First-principles data

Compound  Symmetry  Method  Result
MnAs2O4  P42/mbc  r2SCAN+U  splitting between the top valence band and the next same-spin band 0.00 eV
potassium neptunium sulfide (K3NpS4)  P2/c  r2SCAN+rVV10  splitting between the top valence band and the next same-spin band 0.03 eV
aluminum ruthenium oxide (AlRuO4)  P21/c  r2SCAN  splitting between the top valence band and the next same-spin band 0.00 eV
AuAmBr6  C2/m  r2SCAN+rVV10  splitting between the top valence band and the next same-spin band 0.07 eV
C5H9Cl5MoNO2  P21  r2SCAN+rVV10  splitting between the top valence band and the next same-spin band 0.00 eV; energy separation between the spin-up and spin-down valence-band maxima 1.33 eV
C15H16N5O3  P-1  r2SCAN+rVV10  splitting between the top valence band and the next same-spin band 0.16 eV
manganese niobium oxide (MnNbO4)  P2/c  r2SCAN+U  splitting between the top valence band and the next same-spin band 0.59 eV
La5Ir2O12  C2/m  r2SCAN  splitting between the top valence band and the next same-spin band 0.30 eV
sodium lanthanum neptunium selenide (Na3La2NpSe6)  C2/m  r2SCAN+rVV10  splitting between the top valence band and the next same-spin band 0.00 eV
rubidium lithium protactinium bromide (RbLiPaBr6)  P-31c  r2SCAN+rVV10  splitting between the top valence band and the next same-spin band 0.00 eV; energy separation between the spin-up and spin-down valence-band maxima 2.44 eV
lanthanum ruthenium fluoride (LaRuF6)  Fm-3m  r2SCAN  splitting between the top valence band and the next same-spin band 0.00 eV
hafnium titanium chloride (HfTiCl6)  P-31c  r2SCAN+U+rVV10  splitting between the top valence band and the next same-spin band 0.00 eV